First-principles data

Within r2SCAN + SOC, Sb2Te2S in Pnma is found to have a valence-band spin splitting of 0.00 meV, a VB spin-splitting coefficient α of 0.00 eV Å, a spin splitting of the conduction band of 0.00 meV and a SOC-induced spin-splitting parameter α (conduction band) of 0.00 eV Å.

WMn₄Ru in F4̄3m was studied in DFT-r2SCAN, where its tungsten 5d density of states at the Fermi energy per eV per tungsten atom equals 0.58, its manganese 3d density of states at the Fermi energy per eV per manganese atom equals 0.77 and its ruthenium 4d density of states at the Fermi energy per eV per ruthenium atom equals 0.75.